Simulation summary

| Crystal | Symmetry | experimental value | Method | Result |
|---|---|---|---|---|
| pyrite-type osmium disulfide | - | density 9.47 g/cm³ (cubic), cohesive energy 5.11 eV per atom (heats of formation) | DFT (r2SCAN) | density 9.42 g/cm³; energy above competing phases -496 meV/atom; cohesive energy 5.17 eV/atom |
| ordered GeTe₀.₅Se₀.₅ | R3m | - | DFT (r2SCAN) | computed Kane energy of the transition across the least direct gap 2.22 eV |